Simulation summary

Q: What does PBEsol give for CdBi2HfO6 (space group R3) (remark: doubtful)?
A: The hole mass (harmonic mean over directions) is 2.234 m_e.

Task: estimate the PBEsol result for YZrCu$_{2}$Ga$_{2}$ (space group P$\bar{6}$m2, #187).
Answer: density of states within about 0.2 eV of the Fermi level 0.761 states/eV per atom, shear modulus (Hill average) 59.47 GPa, Young's modulus (Hill average) 150.2 GPa, elastic constant C11 213.2 GPa, elastic constant C12 64.28 GPa and elastic constant C13 73.13 GPa

Task: estimate the PBEsol result for Zr$_{2}$Ni$_{2}$GeSi (space group P4mm, #99).
Answer: lowest optical phonon at the zone centre (negative if imaginary) 127.8 cm⁻¹, resistivity from phonons at 300 K (in the basal plane) 24.55 μΩ cm, resistivity from phonons at 300 K (along c) 46.96 μΩ cm, electron-phonon coupling constant λ 0.213 and electrons' mean free path at 300 K 7.479 nm

Q: What does HSE06 give for MoPt$_{2}$Al (space group P4/mmm, #123)?
A: The elastic constant C13 is 214.0 GPa, the elastic constant C33 is 342.2 GPa, the elastic constant C44 is 104.9 GPa, the Poisson's ratio (Hill average) is 0.322, the longitudinal speed of sound in a polycrystal is 5.185 km/s and the transverse speed of sound in a polycrystal is 2.658 km/s.

Q: What does MACE-MPA-0 (machine-learned potential) give for W$_{4}$CuGa (space group I422, #97)?
A: The lowest optical phonon at the zone centre (negative if imaginary) is 76.99 cm⁻¹.

Q: What does MACE-MPA-0 (machine-learned potential) give for Ni$_{2}$In$_{3}$ (space group P$\bar{3}$m1, #164) (uniaxial strain ∥ [11$\bar{2}$0]: -0.8%)?
A: The lowest optical phonon at the zone centre (negative if imaginary) is 96.46 cm⁻¹.

Task: estimate the HSE06 result for RbYS$_{2}$ (space group P6$_{3}$/mmc, #194) ((10$\bar{1}$0) plane strained biaxially by +0.75%) (remark: without LO-TO splitting).
Answer: highest zone-center phonon 313 cm⁻¹

Q: What does r2SCAN+rVV10 give for FeTaO4 (space group I-4m2) (-3.6% biaxial strain in the (001) plane, other dimensions held)?
A: The energy relative to the unstrained cell is 57.30 meV/atom and the mean in-plane stress, positive in tension is -22.66 GPa.